{"formula": "MnC3Se", "sg": "P-3m1", "xc": "PET-OMat, harmonic (on a structure that the potential relaxed and DFT didn't)", "MLIP-predicted lowest ω_opt(Γ) (< 0 if imaginary) [cm^-1]": 48, "ML-potential frequency of the top Gamma-point phonon excluding the LO shift [cm^-1]": 1550, "lowest vibrational wavenumber among modes that double the unit cell (machine-learned force field, negative when imaginary) [cm^-1]": 23, "MLIP minimum phonon frequency ω_min (negative if imaginary, otherwise 0) [cm^-1]": 0, "maximum phonon frequency (machine-learning potential) [cm^-1]": 1602, "⟨ω_ph⟩ (ML potential) [cm^-1]": 608}
{"formula": "AlPO4", "sg": "P-42m", "xc": "r2SCAN", "magnetic moment per atom [μ_B/atom]": 0.00}
{"formula": "cubic B3LiN6Sr4", "sg": "Im-3m", "xc": "r2SCAN", "ρ [g/cm^3]": 3.81, "energy relative to competing phases [meV/atom]": -45, "cohesive energy [eV/atom]": 5.28, "lab value": "density 3.797 g/cm³ (cubic, X-ray density)"}
{"formula": "monoclinic ClEu2H3S3", "sg": "Pm", "xc": "r2SCAN", "calculated smallest direct band-gap energy E_g,dir [eV]": 0.69}
{"formula": "orthorhombic TaW2", "sg": "Cmcm", "xc": "PBE", "magnetic moment per atom [μ_B/atom]": 0.00}
{"formula": "γ′-CFe4", "xc": "r2SCAN", "ρ [g/cm^3]": 7.08, "energy relative to competing phases [meV/atom]": 166, "cohesive energy [eV/atom]": 5.09, "DOS at E_F [per eV per atom]": 0.71}
{"formula": "tetragonal La2O7Sc2Sr", "sg": "I4/mmm", "xc": "r2SCAN", "magnetic moment per atom [μ_B/atom]": 0.00}
{"formula": "Be3O2F2", "sg": "Cmc21", "xc": "r2SCAN", "ρ [g/cm^3]": 2.80, "energy relative to competing phases [meV/atom]": 33, "cohesive energy [eV/atom]": 5.86}
{"formula": "orthorhombic O6SrUV2", "sg": "Pmn21", "xc": "r2SCAN", "V/N [Å³/atom]": 11.7}
{"formula": "Cu2AlBS4", "sg": "Pmn21", "xc": "PBE", "magnetic moment per atom [μ_B/atom]": 0.00}
{"formula": "triclinic Cd2Co3O8", "sg": "P-1", "xc": "r2SCAN+U", "V/N [Å³/atom]": 10.8}
{"formula": "orthorhombic BV", "sg": "Pnma", "xc": "PBE", "magnetic moment per atom [μ_B/atom]": 0.00}
{"formula": "Ni2NbIn", "sg": "Fm-3m", "xc": "r2SCAN", "ρ [g/cm^3]": 9.33, "cohesive energy [eV/atom]": 4.74, "DOS at E_F [per eV per atom]": 0.54}
{"formula": "trigonal Ir2P2Sr", "sg": "P3221", "xc": "PBE", "ΔH_f [eV/atom]": -0.92}
{"formula": "orthorhombic AlCsTe4Zn2", "sg": "Ama2", "xc": "r2SCAN", "ΔH_f [eV/atom]": -0.74}
{"formula": "hexagonal B2Cr", "sg": "P63/mmc", "xc": "PBE", "magnetic moment per atom [μ_B/atom]": 0.00}